Calculated properties

formula	symmetry	system	theory	result
Cs2ThCl4F2	C2/m	-	r2SCAN+rVV10 shifted to the HSE06 gap	threshold energy for direct absorption of 1 per micrometer 6.66 eV; calculated absorption onset energy minus bandgap 0.16 eV; threshold energy for direct absorption of 10 per micrometer 6.82 eV; 589 nm absorption coefficient due to k-conserving transitions 0.00 per μm; maximum theoretical PV efficiency for a 0.5-micrometer-thick absorber (direct absorption only) 0.0 %
GdTa3O9	Pnma	-	r²SCAN	logarithmic derivative of the magnetic moment with respect to volume 0.02; B 183 GPa
Ta5Te2	I4/mmm	-	r2SCAN+rVV10	compression modulus 76 GPa
PbYbF7	P21	-	r²SCAN	conduction-band density-of-states effective mass 19 m_0; effective density of states for electrons at T = 300 K 2.1e+21 per cm³; energy distance to the next-lowest conduction band with the same spin orientation 0.00 eV; ΔE from CBM to opposite-spin CBM 1.21 eV; density-of-states mass md* for holes 26 m_0; valence-band effective DOS at 300 K 3.3e+21 per cm³
Ba2(BO3)Br	P-3m1	-	r2SCAN with spin–orbit coupling	SOC-corrected r2SCAN band gap 3.97 eV
Y6PdGe2	P-62m	-	r²SCAN	average QTAIM charge of Y 1.29 e; average QTAIM charge of Pd -2.98 e; average QTAIM charge of Ge -2.39 e
C6H18O8P2Zn	C2/c	-	r2SCAN+rVV10	mean Bader atomic volume of zinc 10.8 Å3; mean Bader atomic volume of hydrogen 5.3 Å3; mean Bader atomic volume of carbon 9.1 Å3; mean Bader atomic volume of phosphorus 3.5 Å3; mean Bader atomic volume of oxygen 18.0 Å3
Mg2RhIr2Zn5	P4/mbm	193Ir nuclear gamma resonance (NGR) spectrum	r²SCAN	Ir Mössbauer shift δ (w.r.t. Ir metal) -0.17 mm/s
Cs3Mg2Cl7	I4/mmm	-	r2SCAN+rVV10	conduction-band density-of-states effective mass 0.45 m_0; effective density of states for electrons at T = 300 K 7.7e+18 per cm³; energy difference between the first and second conduction bands 0.64 eV; valence-band hole effective mass 5.3 m_0; density-of-states mass md* for holes 15 m_0; valence-band effective DOS at 300 K 1.4e+21 per cm³
Mg7Sn	P-6m2	-	r²SCAN	reflectance at 450 nm 86 %; reflectance at 550 nm 86 %; reflectance at 633 nm 86 %; reflectance at 650 nm 86 %
Zr3BS2	C2/m	-	r²SCAN	compression modulus 132 GPa
BaSrIn2Sn2	P63/mmc	-	r²SCAN	volume-normalized absorption cross section of a small nanosphere in water (400–700 nm) 14 μm²/μm³; volume-normalized absorption cross section of a small nanosphere in water (700–1350 nm) 5.5 μm²/μm³
Hg2PO3F (dimercury(I) monofluorophosphate)	Ibam	-	HSE	calculated direct band gap 2.69 eV; calculated electronic band gap Eg with SOC included 2.72 eV; calculated lowest direct energy gap with spin–orbit effects 2.72 eV
Rh2PdSi	P4/mmm	-	r²SCAN	partial DOS of Rh 4d states at EF per eV and Rh atom 0.86; partial DOS of Pd 4d states at EF per eV and Pd atom 0.83; partial DOS of Si 3p states at EF per eV and Si atom 0.11
Rb2MnSiTe4	I-42m	-	r2SCAN+rVV10 shifted to the HSE06 gap	calculated absorption onset energy minus bandgap 0.42 eV; threshold energy for direct absorption of 10 per micrometer 2.74 eV; 589 nm absorption coefficient due to k-conserving transitions 0.00 per μm; maximum theoretical PV efficiency for a 0.5-micrometer-thick absorber (direct absorption only) 13.2 %
Mg2Ga3CrS8	R-3m	-	r²SCAN	energy above the convex hull 93 meV/atom; cohesive energy 3.82 eV atom⁻¹; calculated density 3.47 g cm⁻³